Calculated properties

Se-doped GaAs (F-43m, 6.9×10²⁰ cm⁻³, 3.12% of As sites substituted) (periodic dopants in charge state q = 0, undoped lattice parameters from r2SCAN, w/o SOC) was studied in r2SCAN (remark: not checked against measurements), where its dopant scattering potential for electrons (rms matrix element times cell volume, between states 0.96 Å⁻¹ apart and 0.42 eV from the band edge) equals 63 eV Å³. β-Ga2O3 (C2/m) with Al on 1.67% of the Ga sites (6.3×10²⁰ cm⁻³) (periodic array of neutral dopants, site beside 6 O, at the undoped r2SCAN lattice, site symmetry m, no spin-orbit coupling) was studied in r2SCAN (remark: not checked against measurements; another form is close in energy, and other methods may prefer it), where its dopant scattering potential for electrons (rms matrix element times cell volume, between states 0.56 Å⁻¹ apart and 0.92 eV from the band edge) equals 33 eV Å³.